First-principles data

Within DFT-r2SCAN, the (Hᵢ + C(B)) complex in cubic B1 N1 in F4̄3m is found to have a metastable (-1/-2) level relative to the valence band maximum of 4.18 eV.
Within DFT-HSE06, the (Hᵢ + Sn(Ga)) complex in monoclinic Ga1 In1 O4 Zn1 in P2/m (ordered alloy) is found to have a metastable (+1/0) level relative to the valence band maximum of 2.22 eV and a metastable (+1/0) level's depth below the conduction band minimum of 0.76 eV.
Within DFT-HSE06, the Ta(Hf) defect in monoclinic ordered Hf₀.₅Zr₀.₅O₂ in Pc (ordered alloy) is found to have a metastable (-1/-2) level relative to the valence band maximum of 5.23 eV and a metastable (-1/-2) level's depth below the conduction band minimum of 0.35 eV.
Within DFT-HSE06, the (Oᵢ + C(Al)) complex in corundum (Al₂O₃) (remark: C_Al–O_i(-7) is lower with its parts further apart; the host may rearrange around C_Al–O_i(-7); some electrons of C_Al–O_i(-7) may be the host's own; C_Al–O_i(-7) may not be converged) is found to have a metastable (-6/-7) level relative to the valence band maximum of 7.32 eV and a metastable (-6/-7) level's depth below the conduction band minimum of 0.79 eV.
The (Zr(La) + Y(La)) complex in A-type La₂O₃ was studied in PBE0, where its metastable (+1/0) level relative to the valence band maximum equals 5.20 eV and its metastable (0/-1) level relative to the valence band maximum equals 5.12 eV.
Within DFT-r2SCAN, the (Va(O) + N(O)) complex in bixbyite In₂O₃ in Ia3̄ is found to have a metastable (+3/+2) level relative to the valence band maximum of 0.06 eV and a metastable (+2/+1) level relative to the valence band maximum of 0.26 eV.
The Hᵢ defect in zincblende GaAs was studied in DFT-HSE06, where its metastable (0/-1) level relative to the valence band maximum equals 0.43 eV and its metastable (0/-1) level's depth below the conduction band minimum equals 0.92 eV.
The (Kᵢ + S(O)) complex in α-quartz SiO₂ was studied in DFT-HSE06 (remark: S_O–K_i(+1) is lower with its parts further apart; the host may rearrange around S_O–K_i(0)), where its metastable (+1/0) level relative to the valence band maximum equals 7.10 eV and its metastable (+1/0) level's depth below the conduction band minimum equals 0.68 eV.